First-principles data

P42/nmc HfO2 containing 6.25 cation% La, 3.12 cation% Si and compensating vacancies on 1.56% of O sites, no applied stress, one SQS realization with cell contents Hf29La2SiO63
functional: r²SCAN
remark: the same calculation in r2SCAN+rVV10 missed its lab check; the tetragonal cell is distorted, and is tetragonal only on average; the cell is held, and may deform if free; linear only in small fields; functionals disagree widely
εr^S (static, mean): 37.1
minimum principal value of the static relative permittivity tensor at fixed strain: 22.4
intermediate principal static κ at fixed strain: 36.6
largest principal static εr at constant strain: 52.4

tetragonal (P42/nmc) Hf0.25Zr0.75O2 with Gd on 12.5% of the cation sites and compensating vacancies on 3.12% of the O sites, stress-free, one quasi-random Zr21Hf7Gd4O62 cell
functional: r2SCAN+rVV10
remark: this method missed its lab check; the tetragonal cell is distorted, and is tetragonal only on average
εr^S (static, mean): 34.2
minimum principal value of the static relative permittivity tensor at fixed strain: 28.6
intermediate principal static κ at fixed strain: 35.3
largest principal static εr at constant strain: 38.8

tetragonal P42/nmc HfO2 co-doped with Sc on 3.12% of cation sites and F on 1.56% of anion sites, no applied stress, one SQS realization with cell contents Hf31ScO63F
functional: PBEsol
remark: the same calculation in r2SCAN+rVV10 missed its lab check; linear only in small fields; functionals disagree widely
εr^S (static, mean): 108.1
minimum principal value of the static relative permittivity tensor at fixed strain: 18.2
intermediate principal static κ at fixed strain: 112.2
largest principal static εr at constant strain: 193.8

coherent rutile TiO2/SiO2 multilayer with periodic (100) stacking, 2 and 1 cation planes in turn, stress-free, space group Pnnm, the ideal rutile cell's axes, single domain at 0 K and fixed strain
functional: r2SCAN+rVV10 with PBEsol's Born charges and ε∞
remark: this method missed its lab check; undoped rutile TiO2 comes out much too soft
isotropic average of the static dielectric tensor: 48.8
ε⊥(ω = 0) normal to the layers: 31.5
static dielectric constant along a: 31.5
static permittivity εb: 27.1
εc(0): 87.6

rutile TiO2 with 2 Mg for Ti and 2 O vacancies in 8 formula units, lowest arrangement found, stress-free, space group P1, the ideal rutile cell's axes a ≤ b, single domain at 0 K and fixed strain
functional: LDA
remark: the same calculation in r2SCAN+rVV10 missed its lab check; the rutile cell is probably only metastable; undoped rutile TiO2 comes out much too soft
isotropic average of the static dielectric tensor: 24.7
static dielectric constant along a: 27.3
static permittivity εb: 27.2
εc(0): 19.6

perovskite SrZrO3, (111) film at 0% biaxial strain, space group Pnma, pseudocubic axes a ≤ b ≤ c, single domain at 0 K and fixed strain
functional: r2SCAN+rVV10 with PBEsol's Born charges and ε∞
remark: not checked against measurements
isotropic average of the static dielectric tensor: 34.5
static k value in the film thickness direction: 35.6
static dielectric constant along a: 35.8
static permittivity εb: 33.8
εc(0): 33.8

polar Pca2₁ ZrO2 containing Cd on 6.25% of cation sites together with compensating O-site vacancies on 3.12% of O sites, no applied stress, one SQS realization with cell contents Zr30Cd2O62
functional: r²SCAN
εr^S (static, mean): 25.3
static dielectric tensor component ε11 at fixed strain, with 1 along the long axis a: 21.9
static dielectric constant along b at fixed strain: 26.3
static dielectric constant along the polar c axis at fixed strain: 27.6

P21/c monoclinic phase of HfO2 with Sm dopants at 18.8% of cation sites and charge-neutralizing O vacancies at 4.69% of sites, no applied stress, one SQS realization with cell contents Hf26Sm6O61
functional: r2SCAN+rVV10
εr^S (static, mean): 17.3
minimum principal value of the static relative permittivity tensor at fixed strain: 15.3
intermediate principal static κ at fixed strain: 17.9
largest principal static εr at constant strain: 18.8

rutile TiO2 with 1 Mg for Ti and 1 O vacancy in 8 formula units, lowest arrangement found, (110) film clamped to the lattice of MoO2, space group P1, the ideal rutile cell's axes a ≤ b, single domain at 0 K and fixed strain
functional: PBEsol
remark: the same calculation in r2SCAN+rVV10 missed its lab check; for one orientation of the dopants; the cell is polar, so this may be a frozen ferroelectric's response; undoped rutile TiO2 comes out much too soft
isotropic average of the static dielectric tensor: 45.7
static k value in the film thickness direction: 39.4
static dielectric constant along a: 38.8
static permittivity εb: 39.4
εc(0): 58.9

monoclinic (P21/c) HfO2 with Sc on 6.25% of the cation sites and compensating vacancies on 1.56% of the O sites, clamped to the polar phase's (001) plane at +1% biaxial strain, in its own lowest orientation, one quasi-random Hf30Sc2O63 cell
functional: LDA
remark: not checked against measurements
εr^S (static, mean): 17.8
strain-clamped static relative permittivity normal to the film, longest cell axis out of plane and unique twofold axis in plane: 14.9
mean electronic dielectric constant: 4.96
minimum principal value of the static relative permittivity tensor at fixed strain: 14.6
intermediate principal static κ at fixed strain: 19.0
largest principal static εr at constant strain: 19.6

m-ZrO2 (P21/c) with Ce on 6.25% of cation sites, dopants filling adjacent cation planes in turn normal to the polar-phase b axis, unstrained Zr30Ce2O64 supercell
functional: r²SCAN
εr^S (static, mean): 21.0
minimum principal value of the static relative permittivity tensor at fixed strain: 17.5
intermediate principal static κ at fixed strain: 21.9
largest principal static εr at constant strain: 23.6

monoclinic (P21/c) Hf0.5Zr0.5O2 with Al on 12.5% of the cation sites and compensating vacancies on 3.12% of the O sites, clamped to the polar phase's (001) plane at 0% biaxial strain, in its own lowest orientation, one quasi-random Hf14Zr14Al4O62 cell
functional: PBEsol
remark: not checked against measurements
εr^S (static, mean): 18.6
strain-clamped static relative permittivity normal to the film, longest cell axis out of plane and unique twofold axis in plane: 16.2
mean electronic dielectric constant: 4.92
minimum principal value of the static relative permittivity tensor at fixed strain: 16.1
intermediate principal static κ at fixed strain: 19.7
largest principal static εr at constant strain: 20.2

Al/F co-substituted polar orthorhombic HfO2, Al at 3.12% of the cation sublattice and F at 1.56% of the anion sublattice, no applied stress, one SQS realization with cell contents Hf31AlO63F
functional: LDA
εr^S (static, mean): 21.0
static dielectric tensor component ε11 at fixed strain, with 1 along the long axis a: 18.6
static dielectric constant along b at fixed strain: 23.1
static dielectric constant along the polar c axis at fixed strain: 21.2

P21/c monoclinic phase of HfO2 with Y dopants at 6.25% of cation sites and charge-neutralizing O vacancies at 1.56% of sites, εxx = εyy = +2% referred to the polar phase's (111) plane, this phase's own lowest-energy orientation, one SQS realization, Hf30Y2O63
functional: r2SCAN+rVV10
remark: not checked against measurements
εr^S (static, mean): 18.2
strain-clamped static relative permittivity normal to the film, long axis at about 55° and twofold axis at about 55° to the normal, which lies in the obtuse angle: 18.8
mean electronic dielectric constant: 4.65
minimum principal value of the static relative permittivity tensor at fixed strain: 15.6
intermediate principal static κ at fixed strain: 18.9
largest principal static εr at constant strain: 20.1

polar Pca2₁ ZrO2 containing Pb on 6.25% of cation sites together with compensating O-site vacancies on 3.12% of O sites, no applied stress, one SQS realization with cell contents Zr30Pb2O62
functional: HSE06
εr^S (static, mean): 26.0
static dielectric tensor component ε11 at fixed strain, with 1 along the long axis a: 23.0
static dielectric constant along b at fixed strain: 26.6
static dielectric constant along the polar c axis at fixed strain: 28.5

perovskite SrTiO3 with 2 Y for Ti and 1 O vacancy in 4 formula units, lowest arrangement found, stress-free, space group Pm, pseudocubic axes a ≤ b ≤ c, single domain at 0 K and fixed strain
functional: LDA
remark: the same calculation in r2SCAN+rVV10 missed its lab check; omits the quantum motion that keeps real SrTiO3 non-polar
isotropic average of the static dielectric tensor: 20.0
static dielectric constant along a: 23.3
static permittivity εb: 20.7
εc(0): 15.9

anatase polymorph of TiO2 with substitution of 1 Ti by Sc and 1 O by F in every 8 formula units, lowest arrangement found, stress-free, space group Cmm2, the ideal anatase cell's axes a ≤ b, single domain at 0 K and fixed strain
functional: LDA
remark: the same calculation in r2SCAN+rVV10 missed its lab check
isotropic average of the static dielectric tensor: 41.1
static dielectric constant along a: 42.3
static permittivity εb: 57.5
εc(0): 23.3

ZrO2 with molybdenum on 6.25% of its cation sites and charge-compensating vacancies on 3.12% of its cation sites, in the polar orthorhombic Pca2_1 phase, no applied stress, one SQS realization with cell contents Zr29Mo2O64
functional: r2SCAN+rVV10
εr^S (static, mean): 27.2
static dielectric tensor component ε11 at fixed strain, with 1 along the long axis a: 23.4
static dielectric constant along b at fixed strain: 27.4
static dielectric constant along the polar c axis at fixed strain: 30.8

polar o-phase HfO2 (Pca2_1) doped with La on 6.25% of cation sites, with 1.56% of the O sites vacant for charge compensation and a further 3.12% vacant uncompensated, no applied stress, one SQS realization with cell contents Hf30La2O61
functional: r2SCAN+rVV10
remark: not checked against measurements
εr^S (static, mean): 22.6
mean electronic dielectric constant: 5.29
static dielectric tensor component ε11 at fixed strain, with 1 along the long axis a: 19.7
static dielectric constant along b at fixed strain: 23.9
static dielectric constant along the polar c axis at fixed strain: 24.0

P42/nmc-phase HfO2 with 3.12% Sn cation substitution and uncompensated vacancies on 1.56% of the O sites, no applied stress, one SQS realization with cell contents Hf31SnO63
functional: LDA
remark: the same calculation in r2SCAN+rVV10 missed its lab check; the cell is held, and may deform if free; linear only in small fields; functionals disagree widely
εr^S (static, mean): 58.3
minimum principal value of the static relative permittivity tensor at fixed strain: 19.3
intermediate principal static κ at fixed strain: 76.1
largest principal static εr at constant strain: 79.4

Ce-doped polar orthorhombic ZrO2 (Pca2₁) with Ce on 6.25% of cation sites, no applied stress, one SQS realization with cell contents Zr30Ce2O64
functional: LDA
εr^S (static, mean): 26.0
static dielectric tensor component ε11 at fixed strain, with 1 along the long axis a: 22.2
static dielectric constant along b at fixed strain: 27.8
static dielectric constant along the polar c axis at fixed strain: 27.8

P21/c monoclinic phase of ZrO2 with Mg dopants at 6.25% of cation sites and charge-neutralizing O vacancies at 3.12% of sites, no applied stress, one SQS realization with cell contents Zr30Mg2O62
functional: LDA
εr^S (static, mean): 18.5
minimum principal value of the static relative permittivity tensor at fixed strain: 16.0
intermediate principal static κ at fixed strain: 19.2
largest principal static εr at constant strain: 20.3

P21/c monoclinic phase of Hf0.5Zr0.5O2 with Al dopants at 6.25% of cation sites and charge-neutralizing O vacancies at 1.56% of sites, εxx = εyy = -3% referred to the polar phase's (001) plane, this phase's own lowest-energy orientation, one SQS realization, Hf15Zr15Al2O63
functional: LDA
remark: not checked against measurements
εr^S (static, mean): 17.6
strain-clamped static relative permittivity normal to the film, longest cell axis out of plane and unique twofold axis in plane: 15.1
mean electronic dielectric constant: 5.09
minimum principal value of the static relative permittivity tensor at fixed strain: 14.7
intermediate principal static κ at fixed strain: 18.1
largest principal static εr at constant strain: 20.0

P42/nmc ZrO2 containing 12.5 cation% Al, 6.25 cation% Ge and compensating vacancies on 3.12% of O sites, no applied stress, one SQS realization with cell contents Zr26Al4Ge2O62
functional: PBEsol
remark: the same calculation in r2SCAN+rVV10 missed its lab check; the tetragonal cell is distorted, and is tetragonal only on average
εr^S (static, mean): 27.4
minimum principal value of the static relative permittivity tensor at fixed strain: 22.0
intermediate principal static κ at fixed strain: 26.8
largest principal static εr at constant strain: 33.5

perovskite-type SrTiO3 in which barium replaces 3 of the strontium atoms in 4 formula units, lowest arrangement found, (110) film at +2% biaxial strain, space group Pm, pseudocubic axes a ≤ b, single domain at 0 K and fixed strain
functional: LDA
remark: the same calculation in r2SCAN+rVV10 missed its lab check; for one orientation of the dopants; the cell is polar, so this may be a frozen ferroelectric's response; omits the quantum motion that keeps real SrTiO3 non-polar
isotropic average of the static dielectric tensor: 70.7
static k value in the film thickness direction: 86.1
static dielectric constant along a: 83.4
static permittivity εb: 83.4
εc(0): 45.3

Hf0.5Zr0.5O2 in the tetragonal P42/nmc phase with 3.12% lutetium and 3.12% tantalum substitution on the cation sublattice, no applied stress, one SQS realization with cell contents Hf15Zr15LuTaO64
functional: HSE06
remark: the same calculation in r2SCAN+rVV10 missed its lab check; functionals disagree widely
εr^S (static, mean): 71.4
minimum principal value of the static relative permittivity tensor at fixed strain: 18.5
intermediate principal static κ at fixed strain: 92.2
largest principal static εr at constant strain: 103.4

Ge-doped polar orthorhombic ZrO2 (Pca2₁) with Ge on 6.25% of cation sites, (111) layer biaxially strained by +2%, one Zr30Ge2O64 quasirandom cell, no configurational averaging
functional: r²SCAN
remark: not checked against measurements; the polar phase is strongly distorted
εr^S (static, mean): 32.4
out-of-plane static dielectric constant at fixed strain: 33.5
mean electronic dielectric constant: 4.94
static dielectric tensor component ε11 at fixed strain, with 1 along the long axis a: 20.6
static dielectric constant along b at fixed strain: 35.8
static dielectric constant along the polar c axis at fixed strain: 40.8

tetragonal (P42/nmc) HfO2 with Al on 6.25% of the cation sites and V on 6.25% of the cation sites, stress-free, one quasi-random Hf28Al2V2O64 cell
functional: r²SCAN
remark: the same calculation in r2SCAN+rVV10 missed its lab check; the tetragonal cell is distorted, and is tetragonal only on average
εr^S (static, mean): 31.6
minimum principal value of the static relative permittivity tensor at fixed strain: 19.6
intermediate principal static κ at fixed strain: 36.5
largest principal static εr at constant strain: 38.8

monoclinic (P21/c) HfO2 with Nd on 6.25% of the cation sites and compensating vacancies on 1.56% of the O sites, clamped to the polar phase's (111) plane at +2% biaxial strain, in its own lowest orientation, one quasi-random Hf30Nd2O63 cell
functional: LDA
remark: not checked against measurements
εr^S (static, mean): 18.8
strain-clamped static relative permittivity normal to the film, long axis at about 55° and twofold axis at about 55° to the normal, which lies in the obtuse angle: 19.2
mean electronic dielectric constant: 5.11
minimum principal value of the static relative permittivity tensor at fixed strain: 16.1
intermediate principal static κ at fixed strain: 19.5
largest principal static εr at constant strain: 20.8

polar Pca2₁ ZrO2 containing Ca on 6.25% of cation sites together with compensating O-site vacancies on 3.12% of O sites, no applied stress, one SQS realization with cell contents Zr30Ca2O62
functional: r2SCAN+rVV10
remark: the polar phase is strongly distorted
εr^S (static, mean): 32.2
static dielectric tensor component ε11 at fixed strain, with 1 along the long axis a: 23.0
static dielectric constant along b at fixed strain: 30.0
static dielectric constant along the polar c axis at fixed strain: 43.5

anatase TiO2, (100) film at -1% biaxial strain, space group Imma, the ideal anatase cell's axes, single domain at 0 K and fixed strain
functional: LDA
remark: the same calculation in r2SCAN+rVV10 missed its lab check
isotropic average of the static dielectric tensor: 44.0
static k value in the film thickness direction: 60.4
static dielectric constant along a: 60.4
static permittivity εb: 45.3
εc(0): 26.2

polar Pca2₁ ZrO2 containing La on 6.25% of cation sites together with compensating O-site vacancies on 1.56% of O sites, (001) layer biaxially strained by -2%, one Zr30La2O63 quasirandom cell, no configurational averaging
functional: LDA
remark: not checked against measurements
εr^S (static, mean): 25.4
out-of-plane static dielectric constant at fixed strain: 29.9
mean electronic dielectric constant: 5.47
static dielectric tensor component ε11 at fixed strain, with 1 along the long axis a: 20.8
static dielectric constant along b at fixed strain: 25.5
static dielectric constant along the polar c axis at fixed strain: 29.9